We ran r2SCAN on r2SCAN+rVV10 geometries on a C atom (in C4F5; bonded to F and 2 C, and to Ir of the surface; one of 2 alike) of reacted hexafluorobutadiene (split into F (on Ir) and C4F5 (on Ir and O)) on (2×2) phase of fcc-site O on Ir(111) at 1/4 ML coverage (at a coverage of 0.98/nm²) (remark: other products may be lower) and found that its ground-state q$_{Bader}$(C) is 0.55 e, its QTAIM charge of C in the presence of the core hole, including the hole's charge is -0.29 e, its screening electrons gained by the adsorbate with the core hole (Bader count, which overstates charge transfer) is 0.96 and its difference between the highest and lowest initial-state C 1s shifts of like atoms is 0.11 eV.

We ran HSE on H_i in a-In-Ga-Zn-O (In:Ga:Zn = 5:1:6) (remark: a learned potential made the glass; not checked against measurements; in r2SCAN it would probably ionise first at some sites) and found that its site-to-site variation (standard deviation) of the lowest single-step migration energy, H moving among metals at charge -1 is 0.37 eV.

When Cr on Si's site in alpha-quartz SiO2 (P3221) (net spin 2 μB at charge 0 and 3 μB at charge -1) is calculated with DD-r2SCAN (remark: such barriers missed their lab check, and real ones can be far lower), the Marcus barrier for electron capture in charge state 0 is 1.32 eV and the hole capture barrier from Marcus theory (initial charge state -1) is 2.07 eV.

We ran ωB97M-V//ωB97X-D3(BJ) on gaseous IrF2 (name: iridium difluoride) (remark: not checked against measurements) and found that its vertical ionization energy is 10.76 eV, its first adiabatic ionization energy is 10.70 eV and its adiabatic electron affinity (AEA) is 2.50 eV.

We ran HSE06 on r2SCAN geometries on a Ga atom (neighbours O at 1.80, 1.82, 1.83 and 1.87 Å; nearest metal Ga at 2.96 Å; 3.23 Å from the defect) at an O vacancy (charge +1; the missing O was bonded to 3 Ga; nearest metals Ga at 1.5 Å, Ga at 1.8 Å, Ga at 2.3 Å, Ga at 3.2 Å and Ga at 3.3 Å) in amorphous Ga$_{2}$O$_{3}$ (remark: not checked against measurements; a learned potential made the glass; this method's Ga and In couplings were 30 to 70% too small in two measured radicals; the isotropic part lacks core polarization; this form is never the stable one in HSE06) and found that its isotropic component of the ⁶⁹Ga hyperfine coupling tensor is -36.0 MHz, its ⁶⁹Ga principal HFCC (smallest in magnitude) is -34.8 MHz, its gallium-69 principal hyperfine parameter A of intermediate magnitude is -36.1 MHz and its principal value of A(⁶⁹Ga) with the largest magnitude is -37.0 MHz.

When a C atom (bonded to 2 C and O) of intact adsorbed hexafluoroacetylacetone (enol) on pristine Si$_{0.5}$Ge$_{0.5}$(100) with buckled dimers in a p(2×2) arrangement (at a coverage of 0.82/nm²) is calculated with r2SCAN on r2SCAN+rVV10 geometries (remark: one random arrangement of the alloy), the ground-state q$_{Bader}$(C) is 0.62 e.

When the H$_{2}$* + F* -> HF* + H* step on the W(110) slab is calculated with optB88-vdW//rev-vdW-DF2 (remark: the same calculation in rev-vdW-DF2 missed its lab check), the E$_{act}$ vs. separately adsorbed reactants is 0.86 eV.

We ran DD-PBE0 on HSE06 geometries on a vacancy of Ge in rutile GeO2 (P42/mnm) (charge 0, spin 1, about Cs symmetry, nucleus: Ge with 6 O at 1.73 to 2.17 Å, 2.96 Å from the atom with the most spin) (remark: a lower, rearranged state exists; the state is in doubt; the ground state is unsure) and found that its ⁷³Ge NQCC (eQV_zz/h) is 55.3 MHz and its site spin magnetisation (Voronoi-cell integration) is 0.006 electrons.

We ran r2SCAN+rVV10 on a vacuum-separated ZrO$_{2}$ (101) slab containing 8 cation planes and constructed from the non-centrosymmetric orthorhombic structure (space group Pca2_1) (NH-for-O substitution on both sides, 3 per side per 37 Å² cell, polar c-axis, sides named by the as-cut polarization direction) (remark: not checked against measurements; the film left that phase as it relaxed, and what it became depends on the search) and found that its mean cation–anion bond length in cation layer 1 (numbered from the positively polarized face) is 2.146 Å, its mean cation–anion bond length in cation layer 2 (numbered from the positively polarized face) is 2.138 Å, its mean cation–anion bond length in cation layer 3 (numbered from the positively polarized face) is 2.158 Å, its mean cation–anion bond length in cation layer 4 (numbered from the positively polarized face) is 2.135 Å, its mean cation–anion bond length in cation layer 5 (numbered from the positively polarized face) is 2.135 Å and its mean cation–anion bond length in cation layer 6 (numbered from the positively polarized face) is 2.158 Å.

We ran PBEsol (partly with r2SCAN force constants) + T-matrix and Boltzmann transport on an As$_\text{In}$ center in ZnInGaO$_{4}$ (R3m, rhombohedral) (ordered structure, charge state +2, phonon-carrier scattering neglected, defect concentration 1×10²⁰ cm⁻³, directionally averaged) (remark: the same calculation in r2SCAN missed its lab check on dopants that give free carriers; the real, disordered material conducts heat much less well) and found that its lattice thermal conductivity at 300 K with defect scattering from the mass difference only is 22.7 W m⁻¹ K⁻¹.

When one impact of a neutral 15 eV Ar atom on uncovered ($\bar{1}$11) face of HfO$_{2}$ in the monoclinic phase (incident along the normal, aimed at a point 0.1 Å from the highest Hf atom, on a line that passes 1.69 Å from O at the top and 0.10 Å from Hf 0.9 Å below the top, slab at 0 K, at the moment of the greatest force on the projectile) is calculated with PBEsol on r2SCAN geometries (remark: not checked against measurements; one trajectory, not a mean), the relative potential energy (reference: substrate at rest, projectile far from the surface) is 11.97 eV.

When the gas-phase ion-pair formation e⁻ + NEt3 → CH3CHN(CH2CH3)2⁺ + H⁻ + e⁻ (parent molecule: triethylamine) is calculated with B2GP-PLYP-D3(BJ)//ωB97X-D3(BJ) (remark: not checked against measurements), the thermochemical reaction threshold ΔE(0 K) is 8.03 eV.

When the gas-phase reaction InH3(NHMe2) → InH3 + HNMe2 is calculated with a collision-limit estimate on r2SCAN-D4//PBE0-D3(BJ) (remark: not checked against measurements), the log10 k$_{∞}$ (s⁻¹), upper bound, 200 °C is 7.0, the log10 k$_{∞}$ (s⁻¹), upper bound, 300 °C is 8.7 and the log10 k$_{∞}$ (s⁻¹), upper bound, 400 °C is 9.9.

When ZrO$_{2}$ in the polar orthorhombic Pca2_1 structure with La replacing 6.25% and Ce replacing 3.12% of the cations, charge-balanced by vacancies on 1.56% of the O sites (σ = 0, Zr$_{29}$La$_{2}$CeO$_{63}$ SQS (one configuration), lowest path found for P reversal of 32 f.u., no constraint on the path) is calculated with r2SCAN+rVV10 (remark: the saddle is unconfirmed), the transition-state volume per cation is 34.79 Å³ and the computed band-gap energy (at the transition state) is 2.53 eV.

We ran r2SCAN+rVV10 on a t-Hf$_{0.5}$Zr$_{0.5}$O$_{2}$ (110) slab in vacuum (P42/nmc, 8 cation layers) (indexed on a 3.6 × 3.6 × 5.2 Å cell, Hf and Zr in alternate planes, in-plane lattice relaxed, with areas as cut, bare) (remark: the same calculation in HSE06 missed its lab check; the k-mesh can miss a band edge) and found that its depth of the bulk valence band maximum below the average of the two surface vacuum levels is 8.29 eV.

We ran r2SCAN+rVV10 on the reaction Si-C + HF → Si-F + H-C of one molecule with one Si-C bond in amorphous SiOCN with 11% H (modelled as Si40O40N18C10H14) (at one 1.84 Å bond picked as typical, with the attacked Si bonded to 1 O and 3 C, and the leaving C to 2 H and 2 Si at angles of 105°, 109° and 114° to the bond, at the transition state) (remark: the glass is a bond-switching model) and found that its attacked-Si Bader charge is 2.88 e, its net Bader charge on the departing C is -1.42 e, its partial charge (Bader) on the molecule's F is -0.80 e and its transferred-H Bader charge is 0.48 e.